Simulation summary

According to r2SCAN meta-GGA, Pd4Au3Ge (space group I4/mmm, no. 139) has an average volume per atom of 15.9 A^3/atom.

According to r2SCAN meta-GGA, CoTi2S4 (space group Fd-3m, no. 227) has an average volume per atom of 18.1 A^3/atom.

At the r²SCAN+rVV10 level, NaTlNpS3 (space group P21/m, no. 11) shows an average volume per atom of 25.0 A^3/atom.

At the r2SCAN meta-GGA level, KTlZnF4 (space group I4mm, no. 107) shows an average volume per atom of 16.0 A^3/atom.